Simulation summary

With HSE06 on r²SCAN geometries, we obtain for an O atom (bonded to 1 In, 1 Ga and 1 Zn at 1.82 to 2.15 Å) in amorphous InGaZnO4 generated with a cooling rate of 270 K/ps (defect-free quenched configuration #2) (remark: such values missed their lab check; a learned potential made the glass; the sign means little, as η is near 1) a ¹⁷O QCC (C_Q) of 4.22 MHz.

With rev-vdW-DF2, we obtain for the band of the Si-O stretch of OH bonded to Si (mixed with the motion of the slab's own bonds; the 3rd highest in wavenumber of 3 such; one mode per cell) at the reacting site after the step O-H* + Si(nPr)(OMe)3 → O-Si(nPr)(OMe)2* + MeOH on alpha-cristobalite SiO2 (101) surface carrying 4.9 × 10¹⁴ single silanols/cm² (computational cell 1.6 nm² in area) (remark: such values missed their lab check in r2SCAN+rVV10; the product may have lower forms) a harmonic vibrational wavenumber ν̃ of 879 1/cm.

With HSE06-D3//r²SCAN+rVV10, we obtain for atomic O adsorbed on hydroxylated monoclinic HfO2(-111), with 2.3 terminal OH, 2.3 bridging OH and 2.3 H2O per nm² (surface coverage 0.76 /nm²) (remark: not checked against measurements) a binding energy to the surface (negative if bound) of -2.28 eV and an adsorption energy relative to ½ O2 of 0.43 eV.